- amorphous InGaZnO4 generated with a cooling rate of 270 K/ps, Zn atom (bonded to 4 O; 2.77 Å from the defect) at an O vacancy holding one H (charge +1; as H on metal; the missing O was bonded to 1 Ga and 3 Zn; nearest metals Ga at 1.8 Å, Zn at 2.1 Å, Zn at 2.3 Å, Zn at 2.8 Å and Zn at 2.9 Å): r2SCAN meta-GGA (remark: such values missed their lab check; a learned potential made the glass) quadrupole coupling C_Q of ⁶⁷Zn 34.5 MHz, field-gradient asymmetry η 0.60